| Crystal | Case | Method | Distance from the Cr atom to its nearest neighbour, Te (charge +1) [Å] | Displacement of the Cr atom from the lattice site (charge +1) [Å] | Distance from the Cr atom to its nearest neighbour, Te (charge 0) [Å] | Displacement of the Cr atom from the lattice site (charge 0) [Å] | Distance from the Cr atom to its nearest neighbour, Te (charge -1) [Å] | Displacement of the Cr atom from the lattice site (charge -1) [Å] |
|---|---|---|---|---|---|---|---|---|
| rhombohedral GeTe | substitutional chromium impurity at the germanium site | r2SCAN+rVV10 | 2.81 | 0.31 | 2.82 | 0.22 | 2.87 | 0.15 |